First-principles data

At the optB88-vdW level, neutral Va_Nb in hexagonal TaNb2CN2 (P-6m2) ((0001) biaxial strain ε = +1.5% (indexed on the ordered crystal's axes), 24 atoms per cell) shows an electronic density of states near the Fermi level (within about 0.4 eV) of 0.332 states/eV per atom. At the DFT-PBEsol level, Pb_In in monoclinic ScInSi2O7 (C2) (1/4 substitution) shows a substitutional energy of 2.2 eV. According to optB88-vdW, a freestanding sheet of trigonal IrAsI (P3m1) (layer count 4) has an electronic density of states near the Fermi level (within about 0.2 eV) of 0.660 states/eV per atom. According to DFT-PBE, a tetragonal TiRuO4(110) slab (I41md) (t_film = 9.3 Å) has a work function of 6.3 eV. At the PET-OMat-S (machine-learned potential) level, hexagonal Hf3ZnCo2Ga3 (P-6) shows an E_form of -0.5 eV per atom. At the DFT-PBEsol level, monoclinic ordered In0.4Al0.6As0.8Sb0.2 (Cm) shows a V/N of 26 Å³ per atom. According to DFT (LDA), Li_Na in rhombohedral NaNCO (R3m) (1/8 substitution) has a calculated largest energy gap near the Fermi level of 4.263 eV and a calculated ε(lowest unoccupied) − ε(highest occupied) of 4.263 eV. At the DFT-PBEsol level, tetragonal PdNiSi2 (P4mm) shows a lowest optical phonon frequency at Γ (imaginary shown as negative) of 152.9 1/cm.